formula; symmetry; case; functional; remark; spin density integrated over the atom's Voronoi cell [electrons]
diamond cubic Si; Fd-3m; Se on Si's site next to a vacancy of Si, charge -1, spin 1/2, about Cs symmetry, nucleus: Si with 4 Si at 2.36 Å, 4.05 Å from the atom with the most spin, mean of 2 alike; PBEsol on HSE06 geometries; "not a gapped ground state in this method; sensitive to the k-mesh"; 0.012
zinc-blende carborundum; -; point defect B_C, 3C polytype, charge +1, spin 1, about C3v symmetry, nucleus: Si with 3 C at 1.89 Å and 1 B at 1.93 Å, 1.93 Å from the atom with the most spin; DD-PBE0 on HSE06 geometries; the ground state is unsure; 0.003